According to r²SCAN, LaAuCd2 [Cmcm] has a mean Bader basin volume V_Bader of La of 23.9 Å^3, a mean Bader basin volume V_Bader of Au of 26.5 Å^3 and a mean Bader basin volume V_Bader of Cd of 23.3 Å^3.
According to r2SCAN+rVV10, CsK3Ag2Sb2 [Pm] has a mean Bader basin volume V_Bader of Cs of 39.4 Å^3, a mean Bader basin volume V_Bader of K of 24.6 Å^3, a mean Bader basin volume V_Bader of Ag of 33.0 Å^3 and a mean Bader basin volume V_Bader of Sb of 51.9 Å^3.
At the r²SCAN level, GaZnCaSr [Amm2] shows a mean Bader basin volume V_Bader of Sr of 22.8 Å^3, a mean Bader basin volume V_Bader of Ca of 17.4 Å^3, a mean Bader basin volume V_Bader of Zn of 35.0 Å^3 and a mean Bader basin volume V_Bader of Ga of 38.5 Å^3.
According to r²SCAN, BaGeSi [P2₁3] has a mean Bader basin volume V_Bader of Ba of 27.6 Å^3, a mean Bader basin volume V_Bader of Ge of 27.1 Å^3 and a mean Bader basin volume V_Bader of Si of 25.3 Å^3.
According to r²SCAN, CuPtYGe₂ [I4̄m2] has a mean Bader basin volume V_Bader of Y of 15.7 Å^3, a mean Bader basin volume V_Bader of Pt of 22.4 Å^3, a mean Bader basin volume V_Bader of Cu of 13.5 Å^3 and a mean Bader basin volume V_Bader of Ge of 18.1 Å^3.
At the r²SCAN level, ZrPd3 [P63/mmc] shows a mean Bader basin volume V_Bader of Zr of 12.6 Å^3 and a mean Bader basin volume V_Bader of Pd of 17.2 Å^3.
According to r²SCAN, Nb₃Zr₂Si₄ [P2₁/c] has a mean Bader basin volume V_Bader of Zr of 14.6 Å^3, a mean Bader basin volume V_Bader of Nb of 15.1 Å^3 and a mean Bader basin volume V_Bader of Si of 18.9 Å^3.
At the r2SCAN+rVV10 level, C9H6S2 [P-1] shows a mean Bader basin volume V_Bader of C of 10.5 Å^3, a mean Bader basin volume V_Bader of H of 6.4 Å^3 and a mean Bader basin volume V_Bader of S of 28.0 Å^3.